DFT results

- MgNi6Ga8 in #148, (0001) surface plane, 9.6 Å thick film: PBEsol surface energy σ 1.56 J/m²
- Ba2FeBiO6 in #225, (110) surface plane, 8.7 Å thick film: PBEsol (remark: not the ground state) ionization potential (IP) 4.73 eV
- Li2NbO3 in C2/m, Mg substituting for Li (site 3 of 3), 1 in 12: r2SCAN ΔE_sub -0.09 eV
- Ca2TiRh4As3 in P-4m2: HSE06 density of states within about 0.4 eV of the Fermi energy 0.423 states/eV per atom
- Hg2OCl in #2, S substitutional on O, 1 in every 8 substituted: GW (G0W0@r²SCAN) calculated largest E_g near the Fermi energy 2.727 eV, calculated energy gap between occupied and unoccupied states 2.727 eV
- RaPbTeO6 in #149, (11-20) surface plane, 8.3 Å thick film: GAM ionization potential (IP) 6.63 eV
- Nb5Mo4Ru in #123: HSE06 calculated band gap 0.00 eV
- Sc4Pt3Ga in #166: PET-OMat-S (machine-learned potential) volume 18.3 Å³/atom
- L12 Ni3Sn, Ir substitutional on Ni, 1 in every 24 substituted: r2SCAN unit-cell edge length a 3.703 Å, average nearest-neighbor distance at the 12-coordinate dopant site 2.655 Å, atomic volume change ΔΩ/Ω_0 1.242 %
- ScInTe2 in #160, neutral In-site vacancy, 28-atom supercell: LDA density of states within about 0.4 eV of the Fermi energy 0.175 states/eV per atom
- 15R-zinc(II) sulfide in #160, Br substitutional on S (site 1 of 5), 1 in every 15 substituted: rev-vdW-DF2 (remark: doubtful: it includes the strain energy of another functional's geometry) ΔE_sub 1.90 eV
- Al2B3As3Sb2 in Imm2: OFR2 (remark: doubtful: it includes the strain energy of another functional's geometry) formation energy from the elements 0.11 eV atom⁻¹
- Sc5ZrRh6 in #12, Pd substitutional on Rh (next to 6 Sc and 2 Zr), 1 in every 18 substituted: PBEsol density of states within about 0.4 eV of the Fermi energy 0.554 states/eV per atom
- Mg7YZn5 in Cm, neutral Zn-on-Mg antisite (next to 7 Mg, 1 Y and 6 Zn), 26-atom cell, from the pure elements: HSE06 (remark: doubtful: it includes the strain energy of another functional's geometry) energy of formation 0.06 eV
- Ca2La3Ir2 in #12: SevenNet-0 (machine-learned potential) isotropic shear modulus μ (Hill approximation) 12.30 GPa, polycrystalline Young's modulus (Hill) 33.13 GPa, isotropic Poisson ratio (VRH) 0.347, polycrystalline longitudinal sound velocity 2.767 km/s, transverse acoustic velocity v_T in polycrystalline form 1.339 km/s, Θ_D (elastic) 143.4 K
- PuCl3 in P63/m, neutral He interstitial, 24-atom cell: optPBE-vdW net spin magnetisation per cell 30 Bohr magnetons, largest on-site spin moment 4.999 Bohr magnetons